{"compound": "tetragonal ErFe₄Al₈", "space_group": "I4/mmm, no. 139", "system": "(110) slab, terminated by a half-occupied layer of Fe, with 2 Al beneath", "method": "r2SCAN meta-GGA", "surface energy [J/m2]": 2.02}